{"compound": "HfTiO4", "space_group": "C2/m", "system": "under biaxial strain of +3% in the (010) plane", "method": "r²SCAN+D3(BJ)-ATM", "energy relative to the unstrained cell [meV/atom]": 23.32, "mean in-plane stress, positive in tension [GPa]": 9.082}
{"compound": "BaSrTi2O6", "space_group": "Amm2", "system": "under biaxial strain of +4.5% in the (001) plane", "method": "PBE", "energy relative to the unstrained cell [meV/atom]": 44.61, "mean in-plane stress, positive in tension [GPa]": 11.38}
{"compound": "PdPt3Ge2Si2", "space_group": "Pm", "system": "-2.4% biaxial strain in the (001) plane", "method": "MACE-MPA-0 (machine-learned potential)", "energy relative to the unstrained cell [meV/atom]": 11.91, "mean in-plane stress, positive in tension [GPa]": -5.107}
{"compound": "In2GaN3", "space_group": "Cm", "system": "-1.2% strain applied along the [001] axis", "method": "GFN1-xTB (tight binding)", "energy relative to the unstrained cell [meV/atom]": 0.588, "uniaxial stress, positive in tension [GPa]": -0.996}
{"compound": "GaAlNAs", "space_group": "P3m1", "system": "+1.5% shear strain between [0001] and [1-100]", "method": "PET-OMAD-S (machine-learned potential)", "energy relative to the unstrained cell [meV/atom]": 0.453, "shear stress [GPa]": 0.571}
{"compound": "SnGe2SiO8", "space_group": "C2", "system": "under biaxial strain of -3% in the (100) plane", "method": "SevenNet-0 (machine-learned potential)", "energy relative to the unstrained cell [meV/atom]": 3.401, "mean in-plane stress, positive in tension [GPa]": -1.139}
{"compound": "Li2Zn2PAs", "space_group": "R3m", "system": "under biaxial strain of +2.4% in the (0001) plane", "method": "PBE", "energy relative to the unstrained cell [meV/atom]": 7.404, "mean in-plane stress, positive in tension [GPa]": 2.970}
{"compound": "Pt8GeSi7", "space_group": "Pm", "system": "-2% strain applied along the [001] axis", "method": "SevenNet-l3i5 (machine-learned potential)", "energy relative to the unstrained cell [meV/atom]": 2.282, "uniaxial stress, positive in tension [GPa]": -2.392}
{"compound": "Ge2Si", "space_group": "P3m1", "system": "+1.5% strain applied along the [11-20] axis", "method": "GFN1-xTB (tight binding)", "energy relative to the unstrained cell [meV/atom]": 1.616, "uniaxial stress, positive in tension [GPa]": 1.439}
{"compound": "SrNi2Ag3", "space_group": "P6/mmm", "system": "under biaxial strain of +0.5% in the (0001) plane", "method": "MACE-MPA-0 (machine-learned potential)", "energy relative to the unstrained cell [meV/atom]": 0.302, "mean in-plane stress, positive in tension [GPa]": 0.495}
{"compound": "AgO4I", "space_group": "I-42m", "system": "under biaxial strain of +1% in the (001) plane", "method": "vdW-DF", "energy relative to the unstrained cell [meV/atom]": 0.844, "mean in-plane stress, positive in tension [GPa]": 0.583}
{"compound": "Ni2Au2In3Sn3", "space_group": "P3m1", "system": "under biaxial strain of +0.8% in the (10-10) plane", "method": "SevenNet-l3i5 (machine-learned potential)", "energy relative to the unstrained cell [meV/atom]": 0.644, "mean in-plane stress, positive in tension [GPa]": 0.592}
{"compound": "IrCo3Si4", "space_group": "R3", "system": "[0001]–[1-100] shear strain: +1.5%", "method": "revPBE", "energy relative to the unstrained cell [meV/atom]": 0.756, "shear stress [GPa]": 1.481}
{"compound": "Ti5NbC3N3", "space_group": "Cm", "system": "-2.4% uniaxial strain along [100]", "method": "GFN1-xTB (tight binding)", "energy relative to the unstrained cell [meV/atom]": 5.412, "uniaxial stress, positive in tension [GPa]": -8.135}
{"compound": "Sn2Si3Ge5", "space_group": "Imm2", "system": "under biaxial strain of -1% in the (001) plane", "method": "GFN1-xTB (tight binding)", "energy relative to the unstrained cell [meV/atom]": 1.546, "mean in-plane stress, positive in tension [GPa]": -1.006}
{"compound": "In4GaP5", "space_group": "Imm2", "system": "-3.6% [001] uniaxial strain, lateral dimensions fixed", "method": "MACE-MPA-0 (machine-learned potential)", "energy relative to the unstrained cell [meV/atom]": 10.41, "uniaxial stress, positive in tension [GPa]": -3.754}
{"compound": "InBP2", "space_group": "R3m", "system": "under biaxial strain of +2.4% in the (0001) plane", "method": "PET-MAD-S 1.6 (machine-learned potential)", "energy relative to the unstrained cell [meV/atom]": 9.410, "mean in-plane stress, positive in tension [GPa]": 3.434}
{"compound": "W2AlN", "space_group": "P63/mmc", "system": "under biaxial strain of -3% in the (11-20) plane", "method": "PET-OMat-S (machine-learned potential)", "energy relative to the unstrained cell [meV/atom]": 29.37, "mean in-plane stress, positive in tension [GPa]": -11.85}
{"compound": "rutile SnO2", "space_group": "P42/mnm", "system": "-2% strain applied along the [001] axis", "method": "PBEsol", "energy relative to the unstrained cell [meV/atom]": 4.852, "uniaxial stress, positive in tension [GPa]": -6.285}
{"compound": "SnGe5N8", "space_group": "Pm", "system": "ε_biax = -3.6% in the (001) plane, all other strains zero", "method": "PET-MAD-S 1.6 (machine-learned potential)", "energy relative to the unstrained cell [meV/atom]": 39.42, "mean in-plane stress, positive in tension [GPa]": -14.33}
{"compound": "Zn2GaAl3O8", "space_group": "Cm", "system": "ε_biax = +2.4% in the (100) plane, all other strains zero", "method": "PBEsol", "energy relative to the unstrained cell [meV/atom]": 15.45, "mean in-plane stress, positive in tension [GPa]": 10.10}
{"compound": "SnSi2Ge3", "space_group": "P3m1", "system": "-0.5% strain applied along the [0001] axis", "method": "r2SCAN", "energy relative to the unstrained cell [meV/atom]": 0.282, "uniaxial stress, positive in tension [GPa]": -0.764}
{"compound": "In2GaP2As", "space_group": "P3m1", "system": "+3% biaxial strain in the (10-10) plane", "method": "GFN1-xTB (tight binding)", "energy relative to the unstrained cell [meV/atom]": 15.06, "mean in-plane stress, positive in tension [GPa]": 3.161}
{"compound": "marcasite-type RuSb2", "space_group": "Pnnm", "system": "under biaxial strain of -1.2% in the (001) plane", "method": "SCAN", "energy relative to the unstrained cell [meV/atom]": 6.636, "mean in-plane stress, positive in tension [GPa]": -4.213}
{"compound": "thortveitite-type In2Si2O7", "system": "-1.2% strain applied along the [100] axis", "method": "PBEsol", "energy relative to the unstrained cell [meV/atom]": 1.097, "uniaxial stress, positive in tension [GPa]": -2.265}
{"compound": "corundum-type In2O3", "system": "under biaxial strain of +1% in the (10-10) plane", "method": "PBE", "energy relative to the unstrained cell [meV/atom]": 1.620, "mean in-plane stress, positive in tension [GPa]": 2.164}
{"compound": "WMoSi4", "space_group": "C2/m", "system": "under biaxial strain of -2% in the (001) plane", "method": "PET-OMAD-S (machine-learned potential)", "energy relative to the unstrained cell [meV/atom]": 16.84, "mean in-plane stress, positive in tension [GPa]": -10.34}
{"compound": "InGaN2", "space_group": "Pmn21", "system": "+1% strain applied along the [010] axis", "method": "GFN1-xTB (tight binding)", "energy relative to the unstrained cell [meV/atom]": 0.527, "uniaxial stress, positive in tension [GPa]": 1.110}
{"compound": "MnCo3", "space_group": "R-3m", "system": "under biaxial strain of -0.5% in the (0001) plane", "method": "MEAM (force field)", "energy relative to the unstrained cell [meV/atom]": 0.697, "mean in-plane stress, positive in tension [GPa]": -2.013}
{"compound": "Nb6AsP5", "space_group": "C2", "system": "+3% strain applied along the [100] axis", "method": "CHGNet 0.3.0 (machine-learned potential)", "energy relative to the unstrained cell [meV/atom]": 4.851, "uniaxial stress, positive in tension [GPa]": 3.125}
{"compound": "BaSrHfTiO6", "space_group": "Pmmm", "system": "-3% uniaxial strain along [001]", "method": "PBEsol", "energy relative to the unstrained cell [meV/atom]": 10.34, "uniaxial stress, positive in tension [GPa]": -8.453}
{"compound": "ZrTiTe4", "system": "sheet, +3% biaxial strain in its plane", "method": "PBEsol", "energy relative to the unstrained cell [meV/atom]": 11.65, "mean in-plane stress, positive in tension [N/m]": 1.522}